Computed values

Crystal	Space group	Functional	Theoretical whole band gap of the insulating spin [eV]
Cs3 F9 Na2 Y1	P-3m1	r²SCAN	8.17